Simulation summary

Task: estimate the HSEsol result for MnCu3Si8P12 (space group P1).
Answer: volume 17.9 Å3/atom

Task: estimate the DFT-r2SCAN result for PtSO4 (space group C2/c).
Answer: volume 14.4 Å3/atom